Calculated properties

When a surface O atom (bonded to 2 Hf, and to Al of the adsorbate; 0.2 Å below the adsorbate-free surface's top heavy atom) beside the adsorbed product of the step O-H* + AlMe2Cl → O-AlMeCl* + CH4 on monoclinic HfO2(001) hydroxylated to 7.6 bridged OH groups/nm² (θ = 0.95 nm⁻²) is calculated with r2SCAN+rVV10 (remark: the product may have lower forms), the minimum O–Hf bond length is 2.04 Å, the length of the longest oxygen–hafnium bond is 2.15 Å and the O–Al bond length to the adsorbate is 1.83 Å.